DFT results

monoclinic Na3UPu2S6 (C2/m) | r2SCAN | magnetic moment on the uranium atom 2.45 μ_B | magnetic moment on the plutonium atom 4.82 μ_B